Simulation summary

Q: What does HSE06 give for Ir at the Si position (IrSi) in β-Si₃N₄ (net spin 1 μB at charge -2 and 0 μB at charge -3, in a metastable form at charge -2) (remark: the spin is unsure; one vibration describes it poorly; such values missed their lab check)?
A: The S (q = -2, from the q = -3 geometry) is 50, the effective phonon frequency ħΩ for charge state -2 in the -2/-3 configuration coordinate diagram is 26 meV, the S (q = -3, from the q = -2 geometry) is 20, the effective phonon frequency ħΩ for charge state -3 in the -2/-3 configuration coordinate diagram is 47 meV and the PL band width W(0 K) for hole capture by the -3 state is 0.49 eV.

Q: What does DD-r2SCAN give for interstitial H next to interstitial O in alpha-quartz SiO2 in P3221 (net spin 1 μB at charge 0 and 0 μB at charge -1, in a metastable form at charge 0) (remark: one vibration describes it poorly; such values missed their lab check)?
A: The S (q = 0, from the q = -1 geometry) is 65, the effective phonon frequency ħΩ for charge state 0 in the 0/-1 configuration coordinate diagram is 34 meV, the S (q = -1, from the q = 0 geometry) is 68 and the effective phonon frequency ħΩ for charge state -1 in the 0/-1 configuration coordinate diagram is 43 meV.

Q: What does r²SCAN give for interstitial Rh (Rhᵢ) in 4H-SiC in #186 (net spin 2 μB at charge +1 and 1 μB at charge 0, in a metastable form at charge 0) (remark: the spin is unsure; one vibration describes it poorly; such values missed their lab check)?
A: The S (q = +1, from the q = 0 geometry) is 22, the effective phonon frequency ħΩ for charge state +1 in the +1/0 configuration coordinate diagram is 25 meV, the S (q = 0, from the q = +1 geometry) is 54 and the effective phonon frequency ħΩ for charge state 0 in the +1/0 configuration coordinate diagram is 22 meV.

Task: estimate the HISS result for a vacancy on the Hf sublattice (VHf) in tetragonal Hf1 O4 Si1 in #141 (net spin 0 μB at charge 0 and 1 μB at charge -1) (remark: a lower electronic state was found; one charge is never the lowest (negative U); one vibration describes it poorly; such values missed their lab check).
Answer: S (q = 0, from the q = -1 geometry) 36, effective phonon frequency ħΩ for charge state 0 in the 0/-1 configuration coordinate diagram 105 meV, S (q = -1, from the q = 0 geometry) 160 and effective phonon frequency ħΩ for charge state -1 in the 0/-1 configuration coordinate diagram 33 meV

Task: estimate the DD-r2SCAN result for N on Al's site in wurtzite AlN in P63mc (net spin 1 μB at charge -1 and 2 μB at charge -2) (remark: one vibration describes it poorly; from an extrapolated curve; such values missed their lab check).
Answer: S (q = -2, from the q = -1 geometry) 110

Task: estimate the HISS result for the H–N complex (Hᵢ–Nᵢ) in baddeleyite-type HfO₂ (net spin 0 μB at charge +2 and 1 μB at charge +1, in a metastable form at charge +2) (remark: one charge is never the lowest (negative U); one vibration describes it poorly; such values missed their lab check).
Answer: S (q = +2, from the q = +1 geometry) 54, effective phonon frequency ħΩ for charge state +2 in the +2/+1 configuration coordinate diagram 52 meV and effective phonon frequency ħΩ for charge state +1 in the +2/+1 configuration coordinate diagram 39 meV

Q: What does r²SCAN give for a vacancy on the Zr sublattice (VZr) in monoclinic ordered Hf₀.₅Zr₀.₅O₂ in #7 (net spin 0 μB at charge 0 and 1 μB at charge -1) (remark: the same atoms are lower as another defect; a lower electronic state was found; one vibration describes it poorly; from an extrapolated curve; such values missed their lab check)?
A: The S (q = -1, from the q = 0 geometry) is 120.

Task: estimate the r²SCAN result for the Au–F complex (Au_Si–Fᵢ) in c-Si (net spin 2 μB at charge 0 and 1 μB at charge -1) (remark: it has rearranged away from the named sites; the spin is unsure; a lower electronic state was found; one vibration describes it poorly; such values missed their lab check).
Answer: S (q = 0, from the q = -1 geometry) 20, effective phonon frequency ħΩ for charge state 0 in the 0/-1 configuration coordinate diagram 10 meV, S (q = -1, from the q = 0 geometry) 15, effective phonon frequency ħΩ for charge state -1 in the 0/-1 configuration coordinate diagram 9 meV and PL band width W(0 K) for hole capture by the -1 state 0.06 eV

Task: estimate the r²SCAN result for Y at the Si position (YSi) in zincblende Si₀.₅Ge₀.₅ (an ordered alloy, net spin 0 μB at charge +1 and 1 μB at charge 0) (remark: one vibration describes it poorly; such values missed their lab check).
Answer: S (q = +1, from the q = 0 geometry) 32, effective phonon frequency ħΩ for charge state +1 in the +1/0 configuration coordinate diagram 9 meV, S (q = 0, from the q = +1 geometry) 20, effective phonon frequency ħΩ for charge state 0 in the +1/0 configuration coordinate diagram 6 meV and emission linewidth at 0 K for electron capture by the +1 charge state 0.04 eV

Q: What does HSE06 give for S at the O position (SO) in bixbyite In₂O₃ (net spin 0 μB at charge +6 and 1 μB at charge +5) (remark: it has rearranged away from the named sites; the same atoms are lower as another defect; a lower electronic state was found; one charge is never the lowest (negative U); an unsure charge correction; one vibration describes it poorly; such values missed their lab check)?
A: The S (q = +6, from the q = +5 geometry) is 47, the effective phonon frequency ħΩ for charge state +6 in the +6/+5 configuration coordinate diagram is 69 meV and the effective phonon frequency ħΩ for charge state +5 in the +6/+5 configuration coordinate diagram is 29 meV.

Q: What does DD-r2SCAN give for a vacancy of O next to interstitial H in beta-Ga2O3 in C2/m (on the O site with 3 Ga neighbours at a mean 1.91 Å, net spin 0 μB at charge +3 and 1 μB at charge +2, in a metastable form at charge +3) (remark: it has rearranged away from the named sites; one charge is never the lowest (negative U); the pair isn't bound at some charges; one vibration describes it poorly; such values missed their lab check)?
A: The S (q = +3, from the q = +2 geometry) is 66, the effective phonon frequency ħΩ for charge state +3 in the +3/+2 configuration coordinate diagram is 27 meV and the effective phonon frequency ħΩ for charge state +2 in the +3/+2 configuration coordinate diagram is 31 meV.

Task: estimate the HISS result for the Sn–H complex (Sn_Ga–Hᵢ) in monoclinic Ga1 In1 O4 Zn1 in #10 (with its cations ordered, net spin 1 μB at charge +1 and 0 μB at charge 0, in a metastable form at charge 0) (remark: one charge is never the lowest (negative U); the pair isn't bound at some charges; one vibration describes it poorly; from an extrapolated curve; such values missed their lab check).
Answer: S (q = 0, from the q = +1 geometry) 46